First-principles data

PET-MAD-S 1.6 (machine-learned potential) gives LiYAgP2 (space group Pmmm) ([010] axis strained uniaxially by -2%) (remark: doubtful: it relaxed to a cell whose proportions differ from the given one's by over 8%) an E_strained − E_unstrained of 2.871 meV atom⁻¹ and a σ (uniaxial, tension positive) of -2.564 GPa.
r²SCAN gives TaNbP2 (space group Imm2) (+1.5% uniaxial strain along [010]) an E_strained − E_unstrained of 3.046 meV atom⁻¹ and a σ (uniaxial, tension positive) of 3.893 GPa.
PBE+D3(BJ) gives ZrSn4S10 (space group P-3m1) (-1.6% biaxial strain parallel to (0001)) an E_strained − E_unstrained of 5.748 meV atom⁻¹ and a ⟨σ∥⟩ (tension positive) of -2.586 GPa.
MACE-MPA-0 (machine-learned potential) predicts that Ge3Si (space group C2/m) ([001] axis strained uniaxially by +3%) has an E_strained − E_unstrained of 7.061 meV atom⁻¹ and a σ (uniaxial, tension positive) of 3.305 GPa.
GGA-PBE gives monoclinic NaOH (space group P21/m) (-3% uniaxial strain along [100], other dimensions held) an E_strained − E_unstrained of 3.137 meV atom⁻¹ and a σ (uniaxial, tension positive) of -2.622 GPa.
GGA-PBEsol predicts that Ga2Al2SnO8 (space group C2/m) (+2% biaxial strain parallel to (001)) has an E_strained − E_unstrained of 8.153 meV atom⁻¹ and a ⟨σ∥⟩ (tension positive) of 6.198 GPa.
GGA-PBE gives Si4GeC3 (space group P-43m) (-0.5% uniaxial strain along [111]) an E_strained − E_unstrained of 0.331 meV atom⁻¹ and a σ (uniaxial, tension positive) of -1.454 GPa.
MACE-MPA-0 (machine-learned potential) predicts that WMoO6 (space group Imma) (+1% uniaxial strain along [010]) has an E_strained − E_unstrained of 1.872 meV atom⁻¹ and a σ (uniaxial, tension positive) of 4.110 GPa.
PET-MAD-S 1.6+D3(BJ) (machine-learned potential) gives HfSnCl8 (space group P2) ([100] axis strained uniaxially by -4.5%) an E_strained − E_unstrained of 6.734 meV atom⁻¹ and a σ (uniaxial, tension positive) of -1.709 GPa.
MACE-MPA-0 (machine-learned potential) gives In3GaSb4 (space group Cm) (-1.5% biaxial strain in the (001) plane, other dimensions held) an E_strained − E_unstrained of 4.883 meV atom⁻¹ and a ⟨σ∥⟩ (tension positive) of -1.567 GPa.
GGA-PBEsol gives Mn5O8 (space group C2/m) ([010] axis strained uniaxially by -3.6%) (remark: doubtful: this method may have relaxed the cell to another structure than the given one) an E_strained − E_unstrained of 11.34 meV atom⁻¹ and a σ (uniaxial, tension positive) of -9.805 GPa.
GGA-PBEsol predicts that InGaAlSb3 (space group P3m1) (uniaxially strained by +2.25% along [1-100], zero transverse strain) has an E_strained − E_unstrained of 3.962 meV atom⁻¹ and a σ (uniaxial, tension positive) of 1.844 GPa.
PET-MAD-S 1.6 (machine-learned potential) predicts that Ga4P2AsSb (space group Cm) (under +0.75% shear between [100] and [010]) has an E_strained − E_unstrained of 0.152 meV atom⁻¹ and a shearing stress of 0.265 GPa.
SevenNet-l3i5 (machine-learned potential) gives BiScO3 (space group Pnma) ([100] axis strained uniaxially by -1.5%) an E_strained − E_unstrained of 1.599 meV atom⁻¹ and a σ (uniaxial, tension positive) of -2.538 GPa.
r²SCAN predicts that YTaO4 (space group I-4m2) (+2.4% biaxial strain parallel to (001)) has an E_strained − E_unstrained of 14.79 meV atom⁻¹ and a ⟨σ∥⟩ (tension positive) of 6.747 GPa.
GGA-PBE gives TiSiO4 (space group P-6m2) (uniaxially strained by +1% along [11-20], zero transverse strain) an E_strained − E_unstrained of 0.804 meV atom⁻¹ and a σ (uniaxial, tension positive) of 1.492 GPa.
GGA-PBEsol gives Pb2SnS2Se (space group Imm2) (+3% biaxial strain parallel to (001)) an E_strained − E_unstrained of 13.85 meV atom⁻¹ and a ⟨σ∥⟩ (tension positive) of 2.817 GPa.
PET-MAD-S 1.6 (machine-learned potential) predicts that Ni5Ge3 (space group C2/c) (-1% biaxial strain parallel to (100)) has an E_strained − E_unstrained of 1.672 meV atom⁻¹ and a ⟨σ∥⟩ (tension positive) of -2.214 GPa.
PET-OMat-S (machine-learned potential) gives YPtSb (space group F-43m) (-1% biaxial strain parallel to (001)) an E_strained − E_unstrained of 2.607 meV atom⁻¹ and a ⟨σ∥⟩ (tension positive) of -1.761 GPa.
GGA-PBE predicts that a two-dimensional (2D) nanosheet of BN (ε_biax = +0.75% in plane) has an E_strained − E_unstrained of 2.858 meV atom⁻¹ and a mean in-plane 2D stress (positive = tensile) of 2.572 N/m.
MACE-MPA-0 (machine-learned potential) predicts that CoNi3Si4 (space group R3) (+2% biaxial strain in the (0001) plane, other dimensions held) has an E_strained − E_unstrained of 11.42 meV atom⁻¹ and a ⟨σ∥⟩ (tension positive) of 7.792 GPa.
PET-OMat-S (machine-learned potential) gives K2NiF4-type Ba2SnO4 (-1.5% biaxial strain parallel to (001)) an E_strained − E_unstrained of 4.313 meV atom⁻¹ and a ⟨σ∥⟩ (tension positive) of -2.775 GPa.
PET-OMat-S (machine-learned potential) predicts that 3C-SiC (space group F-43m) (-2.4% uniaxial strain along [001]) has an E_strained − E_unstrained of 5.971 meV atom⁻¹ and a σ (uniaxial, tension positive) of -7.434 GPa.
r²SCAN gives In3Ga3PAs5 (space group Pmm2) (uniaxially strained by +1.5% along [001], zero transverse strain) an E_strained − E_unstrained of 1.689 meV atom⁻¹ and a σ (uniaxial, tension positive) of 1.516 GPa.
MACE-MPA-0 (machine-learned potential) gives ScCrFeCoO6 (space group R3) (under +0.75% shear between [1-100] and [0001]) an E_strained − E_unstrained of 0.158 meV atom⁻¹ and a shearing stress of 0.644 GPa.
SevenNet-l3i5 (machine-learned potential) gives Ta2TiC3 (space group P-3m1) ((11-20)-plane biaxial strain: -2.25%, cell clamped out of plane) an E_strained − E_unstrained of 24.83 meV atom⁻¹ and a ⟨σ∥⟩ (tension positive) of -16.97 GPa.
LDA predicts that Cd3F2Br2Cl2 (space group Fmmm) (+1% uniaxial strain along [001]) has an E_strained − E_unstrained of 0.440 meV atom⁻¹ and a σ (uniaxial, tension positive) of 0.511 GPa.
GGA-PBEsol predicts that Na4H3F (space group P4/mmm) (under +2.25% shear between [110] and [001]) has an E_strained − E_unstrained of 0.415 meV atom⁻¹ and a shearing stress of 0.523 GPa.
GGA-PBE gives AuTe2I (space group Pmma) (-3% biaxial strain parallel to (001)) an E_strained − E_unstrained of 8.978 meV atom⁻¹ and a ⟨σ∥⟩ (tension positive) of -1.525 GPa.
GGA-PBE predicts that a two-dimensional (2D) nanosheet of WS2 (in-plane uniaxial ε = +3.2%, ⊥ shortest lattice translation) has an E_strained − E_unstrained of 11.93 meV atom⁻¹ and a σ2D (uniaxial, tensile positive) of 4.029 N/m.
PBE+D3(BJ) gives In4TeSe2S (space group P3m1) (uniaxially strained by -3.6% along [1-100], zero transverse strain) an E_strained − E_unstrained of 7.831 meV atom⁻¹ and a σ (uniaxial, tension positive) of -2.373 GPa.
LDA predicts that a two-dimensional (2D) nanosheet of HfPtSe2Te2 (ε_biax = +0.75% in plane) has an E_strained − E_unstrained of 1.055 meV atom⁻¹ and a mean in-plane 2D stress (positive = tensile) of 0.599 N/m.